1. aqueous-phase [Mn(H2PO4)(H2O)5]2+, octahedral, quintet, ligand bound by 1 phosphoryl O, protonated at phosphoryl O ×2; ligand, in any protonation state: phosphate: ωB97M-V/SMD//B3LYP-D4 with no outer waters ε_HOMO -11.339 eV, LUMO level (possibly a diffuse orbital) -2.315 eV, ΔG_solv (implicit solvent) -974.4 kJ mol⁻¹, dipole moment about the center of mass 20.14 D
2. [V(H2PO4)(OH)(H2O)4]⁺(aq), octahedral, triplet, ligand bound by 1 phosphoryl O, protonated at phosphoryl O ×2; ligand, in any protonation state: phosphate: ωB97M-V/SMD//B3LYP-D4 with no outer waters ε_HOMO -9.627 eV, LUMO level (possibly a diffuse orbital) 0.043 eV, ΔG_solv (implicit solvent) -360.3 kJ mol⁻¹, dipole moment about the center of mass 9.30 D
3. aqueous [Pt(C3H4N2)(OH)4(H2O)] complex, octahedral, singlet, ligand bound by 1 ring N, protonated at ring N; ligand, in any protonation state: imidazole: ωB97M-V/SMD//B3LYP-D4 with no outer waters ε_HOMO -9.385 eV, LUMO level (possibly a diffuse orbital) 0.474 eV, ΔG_solv (implicit solvent) -163.3 kJ mol⁻¹, molecular dipole moment 12.74 D
4. aqueous [Sn(C2H3O2)2(H2O)2], distorted seesaw, singlet, ligand bound by 2 carboxyl O; ligand, in any protonation state: acetate: ωB97M-V/SMD//B3LYP-D4 with no outer waters ε_HOMO -9.391 eV, LUMO level (possibly a diffuse orbital) 0.759 eV, ΔG_solv (implicit solvent) -97.2 kJ mol⁻¹, molecular dipole moment 7.84 D
5. [Ce(C5H7O2)2(H2O)4]⁺(aq), square antiprismatic, doublet, ligand bound by 4 carbonyl O; ligand, in any protonation state: acetylacetonate: ωB97M-V/SMD//B3LYP-D4 with no outer waters ε_HOMO -8.412 eV, LUMO level (possibly a diffuse orbital) 0.363 eV, ΔG_solv (implicit solvent) -339.8 kJ mol⁻¹, dipole moment about the center of mass 13.16 D
6. [Mn(C3H2O4)(H2O)4]⁺(aq), octahedral, quintet, ligand bound by 2 carboxyl O; ligand, in any protonation state: malonate: ωB97M-V/SMD//B3LYP-D4 with no outer waters ε_HOMO -10.455 eV, LUMO level (possibly a diffuse orbital) -1.642 eV, ΔG_solv (implicit solvent) -491.8 kJ mol⁻¹, dipole moment about the center of mass 24.92 D
7. aqueous [Ru(C3H2O4)2(OH)(H2O)]²⁻ ion, octahedral, doublet, ligand bound by 4 carboxyl O; ligand, in any protonation state: malonate: ωB97M-V/SMD//B3LYP-D4 with no outer waters ε_HOMO -8.349 eV, LUMO level (possibly a diffuse orbital) 0.034 eV, ΔG_solv (implicit solvent) -761.9 kJ mol⁻¹, dipole moment about the center of mass 7.25 D
8. [Fe(C2HO4)(H2O)4]⁺(aq), octahedral, quintet, ligand bound by 2 carboxyl O, protonated at carboxyl O; ligand, in any protonation state: oxalate: ωB97M-V/SMD//B3LYP-D4 with no outer waters ε_HOMO -8.840 eV, LUMO level (possibly a diffuse orbital) 0.439 eV, ΔG_solv (implicit solvent) -398.2 kJ mol⁻¹, dipole moment about the center of mass 17.70 D